DFT results

- cubic ordered Mg0.75Hg0.25S in P-43m, no. 215, under biaxial strain of +3% in the (110) plane: PBEsol+D4 static dielectric constant ε0 9.0
- tetragonal Ag2Cu2TiTe4 in I-42m, no. 121, under biaxial strain of -0.75% in the (001) plane: r²SCAN0 calculated smallest direct gap 2.624 eV, E_strain 0.559 meV atom⁻¹, average in-plane stress (tensile positive) -0.447 GPa
- tetragonal ScPt2Zn in I4/mmm, no. 139, -1.5% uniaxial strain parallel to [100]: r²SCAN+SOC atomic volume 15.5 Å^3/atom
- orthorhombic Sr2Zn3Ge in Pmm2, no. 25: PBEsol electronic density of states near the Fermi level (within about 0.2 eV) 0.548 states/eV per atom, Hill-averaged shear modulus GH 27.00 GPa, polycrystalline Young's modulus (Hill) 67.49 GPa, direction-averaged ωp 3.999 eV, orientation-averaged ρλ product 18.07 10⁻¹⁶ Ω m², νH 0.250
- trigonal PtNiSi in P3m1, no. 156, +1.2% uniaxial strain parallel to [1-100]: N12 atomic volume 13.0 Å^3/atom
- BaHfRhP2 in F222: HSE12 electronic density of states near the Fermi level (within about 0.4 eV) 0.274 states/eV per atom
- tetragonal CdSn4Te5 in I4/mmm, no. 139: PET-OMat-S (machine-learned potential) (remark: without LO-TO splitting) highest phonon wavenumber at q = 0 (without LO–TO splitting) 116 cm-1
- rhombohedral CdZn3S3Se in R3m, no. 160: PBEsol (remark: doubtful) static dielectric constant ε0 9.6